Calculated properties

According to DFT (PBEsol), ZnHfN2 [I-42d] has a formation energy of -1.0 eV/atom.
At the r2SCAN+rVV10 level, orthorhombic Ti3Ru [Cmcm] shows a formation energy of -0.4 eV/atom.
According to RPA@r2SCAN, CaCdSi2N4 [I-4] has a formation energy of -1.0 eV/atom.
According to MACE-MPA-0 (machine-learned potential), tetragonal ordered LaOCl0.5Br0.5 [P4mm] has a formation energy of -3.2 eV/atom.